* monoclinic FePtSb<sub>4</sub> (P2<sub>1</sub>/c), (001) face: r2SCAN meta-GGA surface energy 0.70 J/m²
* tetragonal CuGa<sub>2</sub>AsS<sub>2</sub> (I-4m2), (001) face: r2SCAN meta-GGA (remark: on (001), C next to Cu, H to Cu and S) barrier to splitting adsorbed CH4 in r2SCAN 2.15 eV, barrier to splitting gaseous CH4 in r2SCAN 2.085 eV, transition-state energy for splitting CH4 in r2SCAN 2.08 eV
* orthorhombic S<sub>8</sub>O (Pca2<sub>1</sub>): r2SCAN meta-GGA net moment 0.00 μB per atom
* tetragonal BaAg<sub>2</sub>Bi<sub>2</sub> (P4/nmm): r2SCAN meta-GGA density 8.70 g/cm³, energy above competing phases 9 meV/atom, cohesive energy 2.94 eV/atom, states at Fermi level 0.31 per eV per atom
* hexagonal Er<sub>6</sub>MnBi<sub>2</sub> (P-62m): r2SCAN meta-GGA energy of the cheapest swap of two unlike atoms 2.00 eV
* trigonal Ba<sub>2</sub>Zn(PO<sub>4</sub>)<sub>2</sub> (P-3m1): r2SCAN meta-GGA net moment 0.00 μB per atom
* orthorhombic Mg<sub>3</sub>Hf<sub>2</sub>In<sub>3</sub> (Pmmm): r2SCAN meta-GGA net moment 0.00 μB per atom
* trigonal Zr<sub>3</sub>C<sub>2</sub>N (P-3m1), (10-13) face: r2SCAN meta-GGA work function 3.30 eV
* orthorhombic Nb<sub>4</sub>O<sub>5</sub> (Cmmm), (010) face: r2SCAN meta-GGA (remark: on (010), C next to Nb, H to O) energy of CH4's fragments side by side in r2SCAN 1.35 eV
* hexagonal LiBC (P-6m2), treated as non-magnetic: r2SCAN meta-GGA volume 7.7 Å³ per atom
* tetragonal Y<sub>2</sub>FeAl<sub>8</sub> (P4/mmm): r2SCAN meta-GGA volume 18.1 Å³ per atom
* monoclinic Ti<sub>3</sub>CO (C2/c), (110) face: the study of adsorption in HSE06+D4 (starting from r²SCAN's structures) adsorption energy of H by HSE06+D4 -1.59 eV
* triclinic BaMg<sub>8</sub>Cd<sub>7</sub>O<sub>16</sub> (P-1): r²SCANh calculated band gap with spin-orbit coupling 2.89 eV, density 6.18 g/cm³, energy above competing phases 126 meV/atom
* TiRh8 (I4/mmm): r2SCAN meta-GGA density 11.60 g/cm³, energy above competing phases 41 meV/atom, cohesive energy 5.63 eV/atom, states at Fermi level 1.06 per eV per atom
* Sc6SbS5 (C2/m): r²SCAN+rVV10 density 4.07 g/cm³, energy above competing phases 64 meV/atom, cohesive energy 5.55 eV/atom, states at Fermi level 0.47 per eV per atom
* monoclinic Sb<sub>2</sub>AsSe (Cm): r²SCAN+rVV10 density 6.33 g/cm³, energy above competing phases 118 meV/atom, cohesive energy 2.85 eV/atom, states at Fermi level 0.31 per eV per atom